Calculated properties

With LDA, we obtain for a 2D form of ZrHfN2Br2 (uniaxially strained in-plane by +6%, normal to a shortest lattice vector, remaining dimensions unchanged) a mean nearest-neighbour distance of 2.334 Å, a geometric thickness (center to center of the outermost atoms) of 6.301 Å, a shortest Br–X distance (X in the first shell) of 2.817 Å and a maximum distance from Br to its first-shell neighbors of 3.189 Å.
Calculations on Hf2TiGeO8 in Cm (+1% biaxial strain in the (001) plane) with PBEsol yield a mean atomic volume of 13 Å³/atom.
With rev-vdW-DF2, we obtain for Ga3Al2InN6 (gallium aluminum indium nitride) in P31m a mean atomic volume of 12 Å³/atom.
Calculations on ScCu3Ga2O6 in C2/m with PBEsol yield a lowest zone-center optical phonon frequency (negative if imaginary) of 62.32 cm^-1.
Calculations on Tb2PrCo2Ge3 (terbium praseodymium cobalt germanide) in Cmcm with PBE yield a formation enthalpy of -0.7 eV per atom.
With EAM (force field), we obtain for intermetallic FeCoPt in P3m1 (remark: without LO-TO splitting) a maximum zone-center phonon frequency (no LO-TO splitting) of 274 cm^-1.
Calculations on NbP in P63/mmc (started as NiAs type) with WC (remark: doubtful) yield a Fermi velocity averaged over the Fermi surface of 3.119 10⁵ m/s.
With PBEsol, we obtain for alpha-PbF2 in Pnma (+1.2% biaxial strain parallel to (001)) a maximum distance from F to its first-shell neighbors of 2.621 Å and a strain perpendicular to the (001) plane of -1.001 %.